crystal, symmetry, system, method, remark, result
orthorhombic F3KMn, "Pnma, #62", "O at the F position (OF) (3-fold site), 8.33% O substitution", HSE06, not the ground state, total magnetic moment per cell 19 μ_B; maximum site-projected spin moment 4.436 μ_B
GeMgO8Si2Zn, "Cm, #8", -, SevenNet-l3i5 (machine-learned potential), -, compression modulus 96 GPa
KLiO2Zn, "C2/m, #12", -, HSE06, -, calculated largest eigenvalue gap in the neighborhood of the Fermi level 3.960 eV; calculated energy gap between occupied and unoccupied states 3.960 eV
HfPd2Pt (100) surface, "I4/mmm, #139", 5.9 Å thick film, HSE12s, doubtful: it includes the strain energy of another functional's geometry, surface energy σ 2.01 J m⁻²
Co3IrNb4Pb4, "P-43m, #215", -, r2SCAN, -, compression modulus 159 GPa
AuCaIn2, "Cmcm, #63", "Sr at the Ca position (SrCa), 1 out of 8", HSE06, -, substitution energy E_sub 0.05 eV
Al3NbTi2, "Cmmm, #65", "neutral Ti-on-Nb antisite (TiNb), supercell size: 36 atoms", r2SCAN, -, mean outward NN displacement Δr around the defect -0.006 Å; maximum host-atom displacement Δr_max 0.012 Å
HfRhAl, Pnma, "(001) surface, 11.2 Å film", r2SCAN+SOC, doubtful: it includes the strain energy of another functional's geometry, surface energy σ 2.03 J m⁻²